DFT results

We ran r2SCAN meta-GGA on Y6MnTe2 (P-62m) and found that its bulk modulus B0 is 55 GPa.
When CeThSi4 (I-4m2) is calculated with r2SCAN meta-GGA, the bulk modulus B0 is 93 GPa.
We ran r2SCAN meta-GGA on Ag2HgSiS4 (Pna21) and found that its bulk modulus B0 is 58 GPa.
We ran r2SCAN meta-GGA on K2Zn3O4 (C2/c) and found that its bulk modulus B0 is 60 GPa.
When FeIr8 (I4/mmm) is calculated with r2SCAN meta-GGA, the bulk modulus B0 is 343 GPa.
We ran r2SCAN+U on MgV3O9 (C2/c) and found that its bulk modulus B0 is 28 GPa.
We ran r2SCAN meta-GGA on Mg3HgO4 (Pmn21) and found that its bulk modulus B0 is 117 GPa.
When DyTiO3Cl (C2/m) is calculated with r2SCAN+rVV10, the bulk modulus B0 is 108 GPa.
When Zr3ON (R-3) is calculated with r2SCAN meta-GGA, the bulk modulus B0 is 195 GPa.
When BaSrCuSi (R3m) is calculated with r2SCAN+rVV10, the bulk modulus B0 is 22 GPa.
When Cu3Sc3Te8 (R-3m) is calculated with r2SCAN meta-GGA, the bulk modulus B0 is 55 GPa.
When Tm3NiSi3 (C2/m) is calculated with r2SCAN meta-GGA, the bulk modulus B0 is 109 GPa.
When Al2HfO5 (Cmcm) is calculated with r2SCAN meta-GGA, the bulk modulus B0 is 178 GPa.
When Li2SiSe3 (Cmc21) is calculated with r2SCAN+D4, the bulk modulus B0 is 34 GPa.
When Cu2BeGeTe4 (I-42m) is calculated with r2SCAN meta-GGA, the bulk modulus B0 is 56 GPa.
When CuPdS2 (Pmna) is calculated with r2SCAN meta-GGA, the bulk modulus B0 is 95 GPa.